DFT results

1. Hf2ZrTiO8 in P2: DFT-PBEsol lattice parameter a 5.550 angstrom, unit-cell edge length b 5.556 angstrom, c-axis lattice parameter 5.856 angstrom